Calculations on La3Ni2Ge7 (space group Cmmm) with DFT (r2SCAN) (remark: metallic, and in good metals electrons carry most of the heat) yield a bulk-to-shear modulus ratio of 1.66, a longitudinal speed of sound of 4.77 km/s, a transverse sound velocity of 2.75 km/s, a v$_{m}$ of 3.06 km/s, a Debye temperature (Θ$_{D}$) of 335 K and a κ$_{min}$ of 0.77 W/(m K).
With r2SCAN + spin-orbit coupling, we obtain for rhombohedral K$_{3}$Ag$_{3}$P$_{2}$ (space group R$\bar{3}$m) a r2SCAN band gap with spin-orbit coupling of 1.34 eV.
With r2SCAN+rVV10, we obtain for monoclinic Tc$_{3}$Se$_{4}$I (space group P2$_{1}$/c) a m$_{n}$* at 27° to the bc-plane normal of 1.2 mₑ, an electron mass parallel to the b-axis of 1.8 mₑ and a conduction-band effective mass at 4° from [10$\bar{1}$] of 2.9 mₑ.
Calculations on Mo3Al4Ge2 (space group C2) with DFT (r2SCAN) yield a volume per atom of 15.0 Å3/atom.
With r2SCAN+rVV10 shifted to the HSE06 gap, we obtain for cubic Cs$_{2}$LiCmI$_{6}$ (space group Fm$\bar{3}$m) a long-wavelength limit of the optical refractive index n$_{∞}$ of 1.91, an ε$_{∞}$ of 3.65, a 589 nm refractive index of 1.96, a constringence of 24, a photon energy at which the direct absorption coefficient reaches 1 μm⁻¹ of 4.10 eV and a calculated blueshift of the absorption onset from the bandgap of 0.12 eV.
Calculations on monoclinic Li$_{2}$ZnSiSe$_{4}$ (space group Pc) with DFT (r2SCAN) yield a volume per atom of 22.8 Å3/atom.
With DFT (r2SCAN), we obtain for orthorhombic Ca$_{2}$MnRh$_{2}$ (space group Immm) a 3d-projected electron count per Mn site in the occupied bands of 5.5, an occupied Mn 3d band centre relative to E$_{F}$ of -3.15 eV, a 4d-projected electron count per Rh site in the occupied bands of 8.8 and an occupied Rh 4d band centre relative to E$_{F}$ of -1.99 eV.
Calculations on orthorhombic Sc$_{6}$IrAl$_{5}$ (space group Cmmm) with DFT (r2SCAN) yield a density of states at the Fermi energy of 0.32 per eV per atom.